Simulation summary

triclinic C16H14N4 (space group P-1) was studied in r2SCAN+rVV10, where its electron mass (at 14° from [111]) equals 4.6 m_e, its electron mass (at 10° from a) equals 11 m_e and its electron mass (at 8° from [01−1]) equals 14 m_e.
Within r²SCAN, Li2ZnGe (space group P63/mmc) is found to have a mean Bader basin volume (Li) of 3.8 Å³, a mean Bader basin volume (Zn) of 21.4 Å³ and a mean Bader basin volume (Ge) of 35.6 Å³.
Within r²SCAN, orthorhombic KRhSnO4 (space group Imma) is found to have an electron density of states mass of 0.95 m_e, an effective density of conduction states at 300 K of 2.3e+19 per cm³, a distance to the next conduction band of 0.37 eV, a hole mass of 6.3 m_e, a hole density of states mass of 19 m_e and an effective density of valence states at 300 K of 2e+21 per cm³.
Within r2SCAN+rVV10, C17H14Cl2O4 (space group P-1) is found to have a mean Bader basin volume (C) of 9.5 Å³, a mean Bader basin volume (H) of 6.5 Å³, a mean Bader basin volume (O) of 15.5 Å³ and a mean Bader basin volume (Cl) of 30.6 Å³.
cubic ZrIrZnAl (space group F-43m) was studied in r²SCAN, where its electrons per atom (filled shells, Al 3p) equals 2.7 and its band centre from the valence band top (filled shells, Al 3p) equals -3.56 eV.
Within r²SCAN, hexagonal CaRuO3 (space group P6322) is found to have a largest spin moment within a sphere of 0.69 μB and a best other order less best altermagnet of -86 meV per magnetic atom.
triclinic AuZrF6 (space group P-1) was studied in r2SCAN+rVV10, where its hole density of states mass equals 20 m_e, its effective density of valence states at 300 K equals 2.2e+21 per cm³ and its distance to the next valence band of its spin equals 0.24 eV.
rhombohedral YBiNi2O6 (space group R3) was studied in r2SCAN+U, where its mean Bader basin volume (Y) equals 12.5 Å³, its mean Bader basin volume (Bi) equals 13.2 Å³, its mean Bader basin volume (Ni) equals 9.0 Å³ and its mean Bader basin volume (O) equals 12.7 Å³.